DFT (r2SCAN) predicts that WVO4 [#65] (magnetic moments reversed on every other (010) plane) has a N(E) within ~0.4 eV of EF of 0.394 states/eV per atom and a largest atomic spin magnetic moment of 1.417 Bohr magnetons.
DFT-PBE gives Li2Pt5Zn5 [Cmm2] (-1.5% biaxial strain in the (001) plane) a N(E) within ~0.4 eV of EF of 0.339 states/eV per atom.
PW91 predicts that La4Mn3RuSi4 [#25] has a N(E) within ~0.4 eV of EF of 0.790 states/eV per atom, a DOS spin polarization near EF of -43.29 % and a largest atomic spin magnetic moment of 2.098 Bohr magnetons.
DFT-PBEsol predicts that Ta4CN [#157] has a N(E) within ~0.4 eV of EF of 0.333 states/eV per atom and an E − E(P312 ordering) of -2.202 meV per atom.
DFT (r2SCAN) gives WMo2ReS8 [Pmm2] (-2.4% uniaxial strain along [010]) a N(E) within ~0.4 eV of EF of 0.231 states/eV per atom.
WC predicts that ScNi6AsP3 [P-6m2] (-1.2% uniaxial strain along [0001]) has a N(E) within ~0.4 eV of EF of 0.540 states/eV per atom, a strain energy per atom of 0.894 meV per atom and a uniaxial stress (+ tensile, − compressive) of -1.804 GPa.
DFT-PBEsol gives RuCo4Si10 [#71] ((001) biaxial strain, ε = +1.5%) a N(E) within ~0.4 eV of EF of 0.425 states/eV per atom.
vdW-DF-cx gives AuNi3Sn4 [#51] (lattice parameters set to AuCu3Sn4 values) a N(E) within ~0.4 eV of EF of 0.558 states/eV per atom.
DFT-PBE gives La4Mn3FeSi4 [Pmm2] a N(E) within ~0.4 eV of EF of 0.850 states/eV per atom, a DOS spin polarization near EF of -37.44 % and a largest atomic spin magnetic moment of 1.894 Bohr magnetons.
DFT (r2SCAN) gives W5Mo2N7 [#187] (-2% axial strain in the [0001] direction) a N(E) within ~0.4 eV of EF of 0.506 states/eV per atom, a strain energy per atom of 6.753 meV per atom and a uniaxial stress (+ tensile, − compressive) of -10.82 GPa.
DFT-PBE predicts that Pb2Ge5Si5 [#156] ((0001) biaxial strain, ε = -0.8%) has a N(E) within ~0.4 eV of EF of 0.115 states/eV per atom.
DFT-PBEsol gives HfNb2TiO8 [#35] (+1.5% axial strain in the [001] direction) a N(E) within ~0.4 eV of EF of 0.471 states/eV per atom, a DOS spin polarization near EF of 47.60 %, a largest atomic spin magnetic moment of 0.563 Bohr magnetons, a strain energy per atom of 2.018 meV per atom and a uniaxial stress (+ tensile, − compressive) of 4.218 GPa.
r2SCAN+D3(BJ) gives AuCuSn2 [P3m1] (-1.2% biaxial strain in the (0001) plane) a N(E) within ~0.4 eV of EF of 0.312 states/eV per atom.
DFT-PBEsol predicts that WReO6 [#65] (lattice parameters set to WMoO6 values) has a N(E) within ~0.4 eV of EF of 0.216 states/eV per atom.
DFT-PBEsol predicts that FeIr2NbO8 [#44] has a N(E) within ~0.4 eV of EF of 0.444 states/eV per atom, a DOS spin polarization near EF of -19.97 % and a largest atomic spin magnetic moment of 0.893 Bohr magnetons.
DFT-PBEsol gives CoIrNi2Si8 [R-3m] (+1% uniaxial strain along [0001]) a N(E) within ~0.4 eV of EF of 0.210 states/eV per atom, a strain energy per atom of 1.038 meV per atom and a uniaxial stress (+ tensile, − compressive) of 2.349 GPa.